Formula & Method & E$_{final}$ − E$_{initial}$ for the jump [eV] & E$_{mig}$ [eV] \\
\hline
oxygen migration via Si³⁺–Si³⁺–O in model B of the Si(001)/SiO$_2$ interface (entry 1, d(Si–Si) = 2.26 Å, ∠Si–O–Si = 123°) at a strain of -6.0% & HSE & 6.41 & 6.99 \\
Si migration along the Si⁰–Si²⁺–O path at the Si(001)/SiO$_2$ interface (model A, entry 12, Si–Si = 2.33 Å, ∠Si–O–Si = 138°) & PET-MAD (a learned potential) & 0.0134 & 1.90 \\